Calculated properties

## Ru at the Σ17 (530)[001] symmetric tilt boundary in bcc Mo, 0.87 nm² per solute atom
r2SCAN meta-GGA results
remark: this method missed its lab check
lowest segregation energy, referenced to a substitutional site in bulk Mo (negative values favour segregation): -1.11 eV

## Si-decorated Mo(110)–bcc Ta(110) coincidence interface, A = 0.63 nm² per solute, coincidence lattice of 9:8 surface meshes, azimuthal rotation 19.5°, Ta strained by 1.1% and 1.1%
RPBE results
remark: not checked against measurements; an idealized interface, with no sites tried inside the Ta; an atom of the conductor has entered the other material
lowest segregation energy, referenced to a substitutional site in bulk Mo (negative values favour segregation): -0.90 eV

## P segregant at the Ti-terminated Mo(110)/TiN(111) coincidence interface, A = 0.98 nm² per solute, coincidence lattice of 14:13 surface meshes, azimuthal rotation 0.8°, TiN strained by 0.2% and -2.7%
r2SCAN meta-GGA results
remark: not checked against measurements; an idealized interface, with no sites tried inside the TiN
lowest segregation energy, referenced to a substitutional site in bulk Mo (negative values favour segregation): -0.90 eV

## Si at the coincidence boundary between Mo (110) and Ti (0001), substituting on the most compressed Mo site, one solute atom per 1.05 nm², matched at 15:14 surface cells, rotated by 0.4°, Ti strained by 1.4% and -0.6%
r2SCAN meta-GGA results
remark: not checked against measurements; an idealized interface, with no sites tried inside the Ti; the partner has distorted
impurity segregation energy with respect to the substitutional position in bulk Mo (negative = attractive): 0.16 eV

## Nb-segregated Mo(110)/wz-AlN(000-1) coincidence interface, N-terminated, most open Mo site, solute density 1/0.84 nm⁻², coincidence cell 6:5, twist 19.5°, ε(AlN) = 1.4%, -0.6%
r2SCAN meta-GGA results
remark: not checked against measurements; an idealized interface, with no sites tried inside the AlN
impurity segregation energy with respect to the substitutional position in bulk Mo (negative = attractive): 0.09 eV

## W at the coincidence interface of Mo(110) with Ru(0001), substituting on the most open Mo site, one solute atom per 1.05 nm², matched at 15:16 surface cells, rotated by 24.7°, Ru strained by 3% and 0.9%
r2SCAN meta-GGA results
remark: not checked against measurements; an idealized interface, with no sites tried inside the Ru
impurity segregation energy with respect to the substitutional position in bulk Mo (negative = attractive): 0.08 eV